Crystal  Symmetry  Functional  Heat of formation [eV atom⁻¹]
Al1 La1 Pb2  P-3m1, trigonal  HSE06  -0.28